Simulation summary

| formula | symmetry | system | method | remark | result |
|---|---|---|---|---|---|
| TaNb2Co6Cu3 | Immm, no. 71 | - | LDA | doubtful: it includes the strain energy of another functional's geometry | alloy formation enthalpy from the Fm-3m parent compounds NbCo2Cu and TaCo2Cu 0.067 meV atom⁻¹ |
| platinum monoboride | P-3m1, no. 164 | - | GGA-PBEsol | - | room-temperature resistivity 12.3 μΩ cm |
| Ge3Sn6C | R3m, no. 160 | pressurized to 1.5 GPa | r²SCAN | - | cell length a 4.209 Å; unit-cell parameter c 52.39 Å; theoretical density 5.839 g/cm^3; ⟨d_NN⟩ 2.487 Å; minimum distance from C to its nearest neighbors 2.177 Å; longest center-to-vertex distance in the C coordination polyhedron 2.177 Å |
| BaCaBO3F | P-6, no. 174 | - | SevenNet-l3i5 (machine-learned potential) | - | bulk modulus K 69 GPa |
| Be2Cd2Se3Te | Pm | - | r²SCAN | - | hole effective mass m_h* harmonically averaged over directions 0.357 m₀ |
| Ti5AgAl4 | P4/mmm, no. 123 | - | GGA-PBEsol | without LO-TO splitting | maximum zone-center phonon frequency (no LO-TO splitting) 323 cm-1 |
| MgCd2Zn2O5 | R3m, no. 160 | - | GGA-PBEsol | - | volume per atom 13.4 Å3/atom |
| Hf3Sb | Pm-3n | - | PET-MAD-S 1.6 (machine-learned potential) | - | volume per atom 21.3 Å3/atom |